DFT results

## iridium in Fm-3m, unsupported 1.16-nm-thick nanosheet with (100) faces, made, 6 atomic planes, ordered array of 6.7 N adatoms per nm² on the upper surface, at 300 K, current flow in the [011] direction
DFT-r2SCAN results
remark: not checked against measurements; the adsorbed layer is unstable against desorbing as molecules
ballistic conductance per unit width G/W: 18.6 G₀/nm
ballistic conductance per unit area: 1.24 ×10¹⁵ S/m²
specific ballistic conductance (G/A) divided by its bulk value: 0.620
electrical conductivity normalized to the bulk value for the same constant relaxation time: 0.407
ballistic conductance ratio G/G_clean (same crystallographic direction): 0.734